{"compound": "BaCa2Zn2CdIn", "space_group": "R3m, No. 160", "method": "PET-OMAD-S (machine-learned potential)", "formation energy from the elements [eV/atom]": -0.27}
{"compound": "scandium aluminum oxide Sc9Al3O2", "space_group": "P-3m1, No. 164", "method": "MACE-MPA-0 (machine-learned potential)", "formation energy from the elements [eV/atom]": -1.14}
{"compound": "tantalum palladium antimonide TaPd6Sb", "space_group": "P4/mmm, No. 123", "method": "DFT-r2SCAN", "formation energy from the elements [eV/atom]": -0.42}
{"compound": "KNaCdSnS4", "space_group": "I-4", "method": "PET-OMat-S (machine-learned potential)", "formation energy from the elements [eV/atom]": -0.84}
{"compound": "cadmium zinc telluride CdZnTe2", "space_group": "Aem2, No. 39", "method": "DFT-HSE06", "formation energy from the elements [eV/atom]": -0.59}
{"compound": "indium silver cobalt antimonide In3Ag2Co2Sb3", "space_group": "P3m1, No. 156", "method": "optPBE-vdW", "formation energy from the elements [eV/atom]": 0.04}
{"compound": "intermetallic WMoCo", "space_group": "Imm2, No. 44", "method": "r2SCAN-L", "remark": "doubtful: it includes the strain energy of another functional's geometry", "formation energy from the elements [eV/atom]": 0.34}
{"compound": "lutetium aluminum oxide Lu3AlO", "space_group": "Pm-3m, No. 221", "method": "MACE-MPA-0 (machine-learned potential)", "formation energy from the elements [eV/atom]": -1.41}
{"compound": "lutetium lithium selenide LuLi6Se8", "space_group": "Fm-3m, No. 225", "method": "BLYP", "remark": "doubtful: it includes the strain energy of another functional's geometry", "formation energy from the elements [eV/atom]": -0.75}
{"compound": "C4H8N3O4P", "space_group": "P1, No. 1", "method": "DFT-r2SCAN", "remark": "doubtful: it includes the strain energy of another functional's geometry", "formation energy from the elements [eV/atom]": -0.69}
{"compound": "Sr2Co2In", "space_group": "Immm", "system": "spins ferromagnetic", "method": "DFT-r2SCAN", "formation energy from the elements [eV/atom]": 0.09}
{"compound": "TiAg5", "space_group": "P4/mmm", "method": "TM", "remark": "doubtful: it includes the strain energy of another functional's geometry", "formation energy from the elements [eV/atom]": 0.04}